First-principles data

Formula & Symmetry & Case & Theory & Remark & Result \\
\hline
Ba3NiRu2O9 (0001) & P63/mmc & terminated by half a layer of Ni, with BaO3 beneath & r2SCAN+U & - & filled surface states above valence top 0.37 eV; tensile surface stress averaged over directions -0.7 N/m \\
Au3NbTe4 & P-43m & Hf on Nb's site, in the growth that favours it most & r2SCAN+rVV10 with HSE06 band edges & - & formation energy with Fermi level at valence band top (charge 0) 0.65 eV; formation energy with Fermi level at valence band top (charge -1) 0.70 eV \\
chalcopyrite In0.5Ga0.5P & I-42d & In_Ga defect, under the most favorable growth conditions for the defect & r2SCAN with HSE06 band edges & - & formation energy with Fermi level in mid gap 0.09 eV \\
SrZnAsF (101) & P4/nmm & Sr-terminated, with ZnF beneath, from the bulk band edges & r2SCAN & - & ionization energy 2.7 eV \\
Ba2ZnSb2 & Ibam & O_Sb defect, under the most favorable growth conditions for the defect & r2SCAN+rVV10 with HSE06 band edges & further charges may be stable & formation energy with Fermi level at valence band top (charge +1) 1.67 eV; formation energy with Fermi level at valence band top (charge 0) 2.18 eV; formation energy with Fermi level at valence band top (charge -1) 2.67 eV \\
shandite-type Ni3Sn2S2 & R-3m & Ni–Sn antisite pair, charge: 0 & r2SCAN & ends as another defect, in which an exchanged atom lies far from the site that it was given & energy to exchange two nearby atoms 3.69 eV \\
C13H13AgN4O3S (10-1) & P-1 & terminated by 2 H, with C2H and C3H beneath & r2SCAN+rVV10 & - & surface energy 0.1 J/m2 \\
palladium(IV) oxide (110) & Pnnm & O-terminated, with O and 2 Pd beneath, from the bulk band edges & HSE06 & - & electron affinity 7.5 eV \\
brookite TiO2 & Pbca & C on O's site, site 8c at 0.18 0.51 0.35 & DD-RSH-CAM & further charges may be stable & transition level above valence band (+4/-2) 3.62 eV; transition level below conduction band (+4/-2) 1.06 eV \\
C14 Laves phase TiFe2 (0001) & - & terminated by half a layer of Fe, with Ti beneath & r2SCAN & - & outer atoms move out from slab middle (Fe) -0.09 Å \\
MgGa2SiN4 & I-42m & V_Ga defect & r2SCAN with HSE06 band edges & - & unpaired electrons (charge -2) 1; unpaired electrons (charge -3) 0.00 \\
alpha-magnesium silver antimonide & - & Sb_i defect, under the most favorable growth conditions for the defect & r2SCAN with HSE06 band edges & further charges may be stable & formation energy with Fermi level in mid gap 2.83 eV \\
L12 HfRh3 (111) & - & HfRh3-terminated, with HfRh3 beneath & r2SCAN & - & work function 4.5 eV \\
BeSeO3·H2O & P212121 & Li on Be's site & r2SCAN with HSE06 band edges & - & unpaired electrons (charge +1) 0.00; unpaired electrons (charge 0) 1; unpaired electrons (charge -1) 0.00 \\
C & Fd-3m & interstitial Pd & r2SCAN with HSE06 band edges & - & zero phonon line (hole capture at charge -1) 3.81 eV; relaxation energy (hole capture at charge -1) 0.06 eV; emission peak if radiative (hole capture at charge -1) 3.75 eV; emission width at 300 K (hole capture at charge -1) 0.13 eV \\
Cs3AsSe4 & Pnma & (010) surface, ending in Cs over Se, from the bulk band edges & r2SCAN+rVV10 & - & electron affinity 2.1 eV \\
2-manganese tetraphosphide (010) & P-1 & P-terminated, with P and Mn beneath & r2SCAN & - & calculated gap at face 0.00 eV \\
Na2AgAs (001) & Cmcm & terminated by half a layer of Na2As, with Ag beneath, from the bulk band edges & r2SCAN & - & electron affinity 2.5 eV \\
Ca5(BO3)3F & Cm & O_i defect & r2SCAN with HSE06 band edges & - & transition level above valence band (+1/0) 0.78 eV; transition level below conduction band (+1/0) 5.26 eV; transition level above valence band (0/-2) 2.24 eV; transition level below conduction band (0/-2) 3.81 eV \\
ScMoF6 (100) & Fm-3m & terminated by half a layer of F, with ScMoF4 and 2 F beneath, from the bulk band edges & r2SCAN+U & - & ionization energy 8.1 eV \\
orthorhombic scandium(III) molybdate & - & Zr_Sc defect & r2SCAN with HSE06 band edges & further charges may be stable & zero phonon line (hole capture at charge 0) 3.95 eV; relaxation energy (hole capture at charge 0) 1.07 eV; mean phonon energy (hole capture at charge 0) 96 meV; lower bound on the Huang Rhys factor (hole capture at charge 0) 11.1; classical barrier to nonradiative capture (hole capture at charge 0) 1.94 eV; emission peak if radiative (hole capture at charge 0) 2.88 eV \\
cubic Y2O3 & Ia-3 & In on Y's site, site 8a at 0 0 0 & r2SCAN with HSE06 band edges & - & transition level above valence band (0/-2) 4.81 eV; transition level below conduction band (0/-2) 0.84 eV \\
tetragonal yttrium oxide fluoride (101) & P4/nmm & OF-terminated, with Y beneath & r2SCAN & - & filled surface states above valence top 0.15 eV; empty surface states below conduction bottom 0.34 eV; tensile surface stress averaged over directions 2.6 N/m \\
η-trimanganese dinitride (001) & - & MnN-terminated, with Mn beneath & r2SCAN & - & work function 3.4 eV \\
monoclinic LaTaO4 & P21/c & interstitial H & DD-RSH-CAM & - & transition level above valence band (+1/-1) 5.03 eV; transition level below conduction band (+1/-1) 1.15 eV \\
Ba2TaO3N (100) & Cmcm & BaO-terminated, with TaON beneath & r2SCAN & - & surface energy 0.5 J/m2 \\
GaSb & - & H migration by the interstitial mechanism, zinc-blende, charge -1 & RPA+ on r2SCAN's orbitals & - & migration barrier (in all three dimensions) 0.95 eV \\
NiAs-type PtSb & - & - & r2SCAN & - & states at Fermi level with spin-orbit coupling 0.45 per eV per atom \\
Y4InS2 (130) & Cmcm & In-terminated, with Y beneath & r2SCAN+rVV10 & - & tensile surface stress averaged over directions 1.1 N/m \\
AgGaTeSe & Cc & (110) surface, ending in Ag over Te and Ag, from the bulk band edges & HSE06 & - & electron affinity 4.0 eV \\
BaSn2O3 & C2/c & V_O defect, 4e site (0, 0.63, 0.25) & r2SCAN with HSE06 band edges & further charges may be stable & zero phonon line (electron capture at charge +1) 1.16 eV; relaxation energy (electron capture at charge +1) 0.39 eV; mean phonon energy (electron capture at charge +1) 49 meV; lower bound on the Huang Rhys factor (electron capture at charge +1) 7.9; classical barrier to nonradiative capture (electron capture at charge +1) 0.39 eV; emission peak if radiative (electron capture at charge +1) 0.77 eV \\
PdSe2O5 & C2/c & interstitial Li, in equilibrium with the phases into which the crystal would decompose & r2SCAN+rVV10 with HSE06 band edges & further charges may be stable & formation energy with Fermi level in mid gap 1.53 eV \\